Within HSE06, CaNi4GeP2 in P4/mmm is found to have an enthalpy of formation of -0.62 eV per atom.